Calculated properties

VRe (space group R3̄m) was studied in PET-OMat-S (machine-learned potential), where its ΔH_f equals 0.03 eV atom⁻¹. Within r²SCAN, SrMg₂F₆ (space group C2/m) is found to have a ΔH_f of -3.97 eV atom⁻¹.